- Al$_{2}$LaCaSi$_{2}$ in P$\bar{3}$m1: r2SCAN meta-GGA average imaginary part of the interband relative permittivity (800–2500 nm) 22
- BaAgGa2Si in Imm2: r2SCAN meta-GGA average imaginary part of the interband relative permittivity (800–2500 nm) 26
- Cu$_{2}$ScLa$_{2}$ in P4/mbm: r2SCAN meta-GGA average imaginary part of the interband relative permittivity (800–2500 nm) 53
- AlGaAgZr in Pmmm: r2SCAN meta-GGA average imaginary part of the interband relative permittivity (800–2500 nm) 20
- YV2Si2 in I4/mmm: r2SCAN meta-GGA average imaginary part of the interband relative permittivity (800–2500 nm) 27
- InHf$_{4}$AsN$_{2}$ in P$\bar{6}$m2: r2SCAN meta-GGA average imaginary part of the interband relative permittivity (800–2500 nm) 35
- Bi$_{3}$Mg$_{3}$Ca in R$\bar{3}$: r2SCAN+rVV10 average imaginary part of the interband relative permittivity (800–2500 nm) 8.7
- YRu4B4 in I41/acd: r2SCAN meta-GGA average imaginary part of the interband relative permittivity (800–2500 nm) 29
- NbGa in Cmcm: r2SCAN meta-GGA average imaginary part of the interband relative permittivity (800–2500 nm) 37
- Sn$_{3}$Pt$_{12}$Ti in P4/mmm: r2SCAN meta-GGA average imaginary part of the interband relative permittivity (800–2500 nm) 28
- Ru$_{3}$MnZr$_{4}$ in P4/mmm: r2SCAN meta-GGA average imaginary part of the interband relative permittivity (800–2500 nm) 38
- AuBaSb in P$\bar{6}$m2: r2SCAN+rVV10 average imaginary part of the interband relative permittivity (800–2500 nm) 7.4
- PtPdNb in Pmmm: r2SCAN meta-GGA average imaginary part of the interband relative permittivity (800–2500 nm) 25
- NbMn2Ga5 in I4/mmm: r2SCAN meta-GGA average imaginary part of the interband relative permittivity (800–2500 nm) 29
- Sr3PdAl3Si2 in P-62m: r2SCAN meta-GGA average imaginary part of the interband relative permittivity (800–2500 nm) 24
- IrGe2 in Pnnm: r2SCAN meta-GGA average imaginary part of the interband relative permittivity (800–2500 nm) 16
- Pt$_{9}$Sc$_{2}$Sr in R$\bar{3}$m: r2SCAN meta-GGA average imaginary part of the interband relative permittivity (800–2500 nm) 50
- PtSc$_{3}$Ge$_{3}$ in C2/m: r2SCAN meta-GGA average imaginary part of the interband relative permittivity (800–2500 nm) 31
- TlPd$_{5}$As in P4/mmm: r2SCAN meta-GGA average imaginary part of the interband relative permittivity (800–2500 nm) 47
- CeO in Fm$\bar{3}$m: r2SCAN+U average imaginary part of the interband relative permittivity (800–2500 nm) 18
- Ni$_{3}$Sc$_{4}$ in C2/m: r2SCAN meta-GGA average imaginary part of the interband relative permittivity (800–2500 nm) 33
- Tl$_{5}$Ca$_{3}$ in Cmcm: r2SCAN meta-GGA average imaginary part of the interband relative permittivity (800–2500 nm) 67
- SnZr$_{2}$P in R3m: r2SCAN meta-GGA average imaginary part of the interband relative permittivity (800–2500 nm) 25
- ordered Ta$_{0.1875}$Nb$_{0.8125}$ in Amm2: r2SCAN meta-GGA average imaginary part of the interband relative permittivity (800–2500 nm) 10